Calculated properties

Within r2SCAN, GaPtGe (F-43m, cubic) is found to have a calculated density of 10.54 g/cm^3, a mean nearest-neighbor separation of 2.584 angstrom, a lattice parameter along the a axis of 5.968 angstrom and a mean distance between the platinum site and the 8 closest atoms of 2.584 angstrom.